First-principles data

crystal & space group & system & method & result \\
\hline
AlIn2N2P & P3m1 & +3.38% shear strain between [11-20] and [1-100] & GGA-PBEsol & density of states within about 0.2 eV of the Fermi energy 0.124 states/eV per atom; strain energy per atom 2.523 meV atom⁻¹; tangential stress 1.391 GPa \\
rock-salt zinc telluride & - & - & GGA-PBEsol & density of states within about 0.2 eV of the Fermi energy 0.513 states/eV per atom; average Fermi velocity 6.739 10⁵ m/s \\
Al2MnRu3 & P4/mmm, No. 123 & keeping the MnCo3Al2 lattice & SCAN & density of states within about 0.2 eV of the Fermi energy 0.443 states/eV per atom; spin polarization P close to the Fermi level 19.20 %; largest on-site spin moment 2.396 μ_B \\
ZrTiTe4 & P2/m & +1% uniaxial strain along [001] & rSCAN & density of states within about 0.2 eV of the Fermi energy 0.310 states/eV per atom \\